r2SCAN run on Ir6MoZr (P4/mmm, No. 123) finished: mean density of states in a window of roughly ±0.2 eV centred on EF = 0.378 states/eV per atom
PBEsol+SOC run on IrYSi3 (I4mm, No. 107) finished: mean density of states in a window of roughly ±0.2 eV centred on EF = 0.275 states/eV per atom
HSE12s+SOC run on ZrTaC2 (Pmmn, No. 59) finished: mean density of states in a window of roughly ±0.2 eV centred on EF = 0.220 states/eV per atom
r2SCAN run on orthorhombic NiSe2 finished: mean density of states in a window of roughly ±0.2 eV centred on EF = 0.595 states/eV per atom
PBEsol run on Zn2IrSr (R3m, No. 160), -4.5% (0001) biaxial strain finished: mean density of states in a window of roughly ±0.2 eV centred on EF = 0.402 states/eV per atom, average Fermi velocity = 4.121 10⁵ m/s, strain energy per atom = 62.79 meV atom⁻¹, mean in-plane stress σ∥ (positive = tensile) = -10.51 GPa
WC run on Pt2Ba (Fd-3m, No. 227) finished: mean density of states in a window of roughly ±0.2 eV centred on EF = 0.592 states/eV per atom
HSEsol run on Pd3Mg2Sb (P-3m1, No. 164), -2.4% (0001) biaxial strain finished: mean density of states in a window of roughly ±0.2 eV centred on EF = 0.286 states/eV per atom, strain energy per atom = 14.25 meV atom⁻¹, mean in-plane stress σ∥ (positive = tensile) = -6.095 GPa
r2SCAN run on Zr3Zn (P6_3/mmc, No. 194) (remark: doubtful: the average over energy may be far from the value at the Fermi level itself, and can even change the other way) finished: mean density of states in a window of roughly ±0.2 eV centred on EF = 1.172 states/eV per atom
AM05 run on TiAg2 (Cmcm) (remark: not the ground state) finished: mean density of states in a window of roughly ±0.2 eV centred on EF = 0.613 states/eV per atom, spin polarization near the Fermi level = 8.31 %, maximum local spin moment = 0.453 μ_B
rSCAN run on Ag2LaSrP2 (P-3m1, No. 164) finished: mean density of states in a window of roughly ±0.2 eV centred on EF = 0.340 states/eV per atom
MVS run on Ga4N3As (P3m1), -3% uniaxial strain along [1-100] finished: mean density of states in a window of roughly ±0.2 eV centred on EF = 0.081 states/eV per atom
r2SCAN run on Sc3As2S (P-3m1) finished: mean density of states in a window of roughly ±0.2 eV centred on EF = 0.299 states/eV per atom
r2SCAN run on Hf2CrMn3 (R-3m), -1.5% uniaxial strain along [1-100] (remark: doubtful) finished: mean density of states in a window of roughly ±0.2 eV centred on EF = 0.602 states/eV per atom, spin polarization near the Fermi level = 5.11 %, maximum local spin moment = 2.691 μ_B, strain energy per atom = 2.382 meV atom⁻¹, uniaxial stress σ (positive in tension) = -3.344 GPa
rMS-RPBEl run on AlGaZn2Ce (Imm2, No. 44) finished: mean density of states in a window of roughly ±0.2 eV centred on EF = 1.252 states/eV per atom, spin polarization near the Fermi level = 78.46 %, maximum local spin moment = 0.731 μ_B
r²SCAN+rVV10 run on Nb2CuS5O (P1, No. 1), under uniaxial strain of +1.5% in the [010] direction finished: mean density of states in a window of roughly ±0.2 eV centred on EF = 0.271 states/eV per atom, strain energy per atom = 0.757 meV atom⁻¹, uniaxial stress σ (positive in tension) = 0.761 GPa
WC run on InZr4C2Se (P-6m2, No. 187) finished: mean density of states in a window of roughly ±0.2 eV centred on EF = 0.219 states/eV per atom